Within DFT (PBEsol), a sheet of SnGeTe2 (+2% biaxial strain in its plane) is found to have a hole mass (harmonic mean over directions) of 0.159 m_e, an energy relative to the unstrained cell of 6.451 meV/atom and a mean in-plane stress, positive in tension of 1.093 N/m.

Within DFT (PBEsol), ordered Cd<sub>0.8</sub>Hg<sub>0.2</sub>S (P3m1) is found to have a hole mass (harmonic mean over directions) of 0.254 m_e.

K2LaAlTe4 (C2/m) was studied in DFT (PBEsol), where its hole mass (harmonic mean over directions) equals 0.284 m_e, its shear modulus (Hill average) equals 15.73 GPa, its Young's modulus (Hill average) equals 39.98 GPa, its Poisson's ratio (Hill average) equals 0.271 and its longitudinal speed of sound in a polycrystal equals 3.291 km/s.

ordered W<sub>0.75</sub>Mo<sub>0.25</sub>S<sub>0.75</sub>Se<sub>1.25</sub> (P3m1) was studied in vdW-DF-cx, where its hole mass (harmonic mean over directions) equals 1.021 m_e.

Within DFT (PBE), ordered In<sub>0.6</sub>Al<sub>0.4</sub>As<sub>0.8</sub>P<sub>0.2</sub> (R3m) (remark: doubtful: the gap is so narrow that the bands may be inverted) is found to have a hole mass (harmonic mean over directions) of 0.073 m_e.

Within DFT (PBE), Ge3SiO8 (Immm) (-1.2% uniaxial strain along [100]) is found to have a hole mass (harmonic mean over directions) of 1.357 m_e, an energy relative to the unstrained cell of 1.854 meV/atom and a uniaxial stress, positive in tension of -5.338 GPa.

Ga3AlO6 (R3) was studied in DFT (PBE), where its hole mass (harmonic mean over directions) equals 1.512 m_e.

Within DFT (PBE), Ga<sub>4</sub>ScAlN<sub>6</sub> (Cm) (uniaxial strain ∥ [001]: -3.6%) is found to have a hole mass (harmonic mean over directions) of 0.777 m_e, an energy relative to the unstrained cell of 10.16 meV/atom and a uniaxial stress, positive in tension of -7.317 GPa.

Within DFT-LDA, a nanosheet of Cu<sub>2</sub>WS<sub>2</sub>Se<sub>2</sub> (strained +0.8% along both in-plane axes) is found to have a hole mass (harmonic mean over directions) of 0.506 m_e.

ferroelectric LiTaO<sub>3</sub> (R3c) ((11-20)-plane biaxial strain: -1.2%) was studied in DFT (PBEsol) (remark: doubtful), where its hole mass (harmonic mean over directions) equals 2.411 m_e.

Within optB88-vdW, GaScBN<sub>3</sub> (P3m1) is found to have a hole mass (harmonic mean over directions) of 0.639 m_e.

HfZrN<sub>2</sub>O (Cm) ((010)-plane biaxial strain: +4.5%) was studied in DFT (PBEsol), where its hole mass (harmonic mean over directions) equals 1.131 m_e, its energy relative to the unstrained cell equals 62.39 meV/atom and its mean in-plane stress, positive in tension equals 18.08 GPa.

Within r2SCAN meta-GGA, ordered GeS<sub>0.25</sub>Se<sub>0.5</sub>Te<sub>0.25</sub> (Pm) ((001)-plane biaxial strain: +2%) is found to have a hole mass (harmonic mean over directions) of 0.743 m_e.

Within DFT (PBE), PbAl<sub>2</sub>HfO<sub>6</sub> (R32) is found to have a hole mass (harmonic mean over directions) of 1.367 m_e.

ordered ZnSi<sub>0.25</sub>Ge<sub>0.75</sub>N<sub>2</sub> (P1) was studied in r2SCAN+D3(BJ), where its hole mass (harmonic mean over directions) equals 1.243 m_e.

ordered Mg<sub>0.25</sub>Cd<sub>0.125</sub>Zn<sub>0.625</sub>O (Cm) ((001)-plane biaxial strain: +0.5%) was studied in r2SCAN meta-GGA, where its hole mass (harmonic mean over directions) equals 0.868 m_e, its energy relative to the unstrained cell equals 0.293 meV/atom and its mean in-plane stress, positive in tension equals 0.819 GPa.